Computed values

Calculations on a neutral scandium vacancy defect in cubic Sc2PdCu [#225] (calculated in a cell of 32 atoms) with PBEsol yield a D(E) averaged from about 0.4 eV below to about 0.4 eV above EF of 0.727 states/eV per atom.